Simulation summary

When the band of the antisymmetric C-H stretch of CH3 bonded to O (2 modes per cell) at the reacting site after the step MeOH → OMe* + H* (MeOH dissociates at a bond to H) on Ru(0001), with a quarter layer of O in hcp hollows (2×2) (supercell cross-section 1.0 nm²) is calculated with PBEsol (remark: such values missed their lab check in r2SCAN+rVV10; the product may have lower forms), the harmonic freq. (intensity-weighted avg.) is 3034 cm-1.
We ran r2SCAN+rVV10 on the band of the O-H stretch of OH bonded to Ga (one mode per cell) at the reacting site before the step O-Si(SiCl3)Cl2* + H2O → O-Si(SiCl3)Cl(OH)* + HCl (earlier: Si2Cl6 binds at O-H and loses Cl as HCl; SiCl3 = trichlorosilyl) on amorphous InGaZnO4 with a surface OH density of 6.9 nm⁻² (supercell cross-section 1.2 nm²) (remark: not checked against measurements; one small patch, and a learned potential made the glass) and found that its IR intensity per cell with the field normal to the surface is 3.8 km/mol.
We ran r2SCAN ΔSCF on an In atom (with a share of the trapped electrons; neighbours O at 2.11, 2.12, 2.24 and 2.24 Å; nearest metal Ga at 2.64 Å; 1.62 Å from the defect) at an O vacancy (charge 0; the missing O was bonded to 2 In and 1 Ga; nearest metals In at 1.6 Å, Ga at 1.8 Å, In at 2.7 Å, Ga at 3.0 Å and Ga at 3.3 Å) in amorphous In-Ga oxide (In:Ga = 1:2) (remark: not checked against measurements; a learned potential made the glass) and found that its ΔEB(In 3d) with respect to the pristine-film In average is -0.38 eV.
When gaseous AlMe(OtBu) (name: (tert-butoxo)(methyl)aluminium) is calculated with binary-encounter-Bethe (BEB) theory on Hartree-Fock orbitals with an ωB97M-V threshold (remark: this method missed its lab check), the peak electron-impact TICS is 18.0 Å².
We ran LC-ωPBE-D3(BJ)/SMD//B3LYP-D4 on the aqueous cleavage of the Si-O bond of Si(OH)2-O in the ring Si(OH)2O(SiH2O)3 (a cluster model of SiO2) by HF2⁻ with NH4⁺ (extra explicit H2O: 3, etchant: 1 mol/L, preassociated, mechanism: associative, path: alternative to lowest found) (remark: this method missed its lab check) and found that its Gibbs energy of activation at 25 °C taken as the largest increase from the reactants or any preceding minimum is 52.7 kJ mol⁻¹.
When Fe on Ga's site next to Si on Ga's site in beta-Ga2O3 (space group C2/m) (charge +1, spin 5/2, on the Ga site with 4 O at a mean 1.84 Å and the Ga site with 6 O at a mean 2.00 Å, about Cs symmetry, nucleus: Fe with 6 O at 1.95 to 2.12 Å, part of the defect and with the most spin) is calculated with HSE06, the Voronoi spin population of the atom is 4.315 electrons, the s contribution to the site's PAW-sphere spin magnetisation is 0.013 electrons, the p-projected spin magnetization within the atom's PAW sphere is 0.022 electrons and the integrated d spin density inside the atomic PAW sphere is 4.242 electrons.
When the etch step (*Si)2(*SiH)SiF + HF(g) + H2O(g) → (*Si)(*SiH)SiF2 + *SiH + H2O(g) (HF breaking the Si-Si back bond, with H2O as the proton's relay; doped with As; As in place of a subsurface Si, two bonds from the site) on silicon (100) surface in the 2×1 reconstruction with one hydrogen atom at each end of every dimer (supercell cross-section 1.18 nm²) is calculated with RPBE//r2SCAN+rVV10 (remark: not checked against measurements; a state is metallic, and so sensitive to the k-mesh; for very heavy doping, and the dopant's effect is uncertain by about 0.1 eV), the ΔE (separated reactants → separated products) is -0.25 eV, the energy of reaction from infinitely separated reactants to surface-bound products prior to desorption is -0.24 eV and the desorption energy of the gas-phase product is -0.01 eV.
When the band of the antisymmetric deformation of CH3 bonded to O (6 modes per cell) at the reacting site after the step O-H* + Si(nPr)(OMe)3 → O-Si(OMe)3* + C3H8 on amorphous SiO2 with a surface OH density of 4.1 nm⁻² (supercell cross-section 1.5 nm²) is calculated with PBEsol (remark: not checked against measurements; one small patch, and a learned potential made the glass; the product may have lower forms; rough, from few k-points), the IIR per cell (in-plane, x + y) is 41 km/mol.
When an O vacancy with added F near the interface of monoclinic HfO2(001) on amorphous SiO2 (within monoclinic HfO2, 0.5 Å away from interface no. 2) is calculated with HSE06 (remark: one site in one model; includes a wider rearrangement of the stack; this method missed its lab check), the ε(+1/-1) − E_VBM (monoclinic HfO2) is 3.94 eV and the ε(-1/-2) − E_VBM (monoclinic HfO2) is 5.36 eV.
When an O atom (bonded to 2 In, 1 Ga and 1 Zn; 3.29 Å from the defect) at an O vacancy (charge 0; the missing O was bonded to 1 In, 2 Ga and 1 Zn; nearest metals In at 1.6 Å, Ga at 1.6 Å, Ga at 2.7 Å, Zn at 3.1 Å and Ga at 3.2 Å) in In-Ga-Zn oxide (amorphous, 3:2:1 metal atomic ratio) is calculated with r2SCAN (remark: not checked against measurements; a learned potential made the glass; the structure isn't a minimum in HSE06; with the core hole its sign may differ), the initial-state O 1s core-level shift (CLS) from the mean O binding energy in the defect-free film is 0.09 eV and the initial-state oxygen 1s core-electron binding energy minus that of the same atom without the defect is -0.31 eV.
We ran HISS on C_i near SiO2/4H-SiC on the polar (0001) and (0001̄) faces (model 3) (0.6 Å into the amorphous SiO2 from interface 2, the C face, (000-1), of 4H-SiC against SiO2, bonded to 1 C + 1 O at charge +2, bonded to 1 C + 1 H + 2 Si at charge -2, Fermi level at the VBM of 4H-SiC, against graphite) (remark: one site in one model; includes a wider rearrangement of the stack; not converged with the cell's size; not checked against measurements) and found that its E^f (q = +2) is 1.56 eV.
When an additional niobium atom in the amorphous W50Si20N30 matrix (initially placed in the largest voids and relaxed, averaged over sites) is calculated with RPBE on r2SCAN geometries (remark: not checked against measurements; a learned potential made the glass; an estimate, as the glass settled further at some sites), the incorporation energy with respect to bulk Nb is -0.46 eV.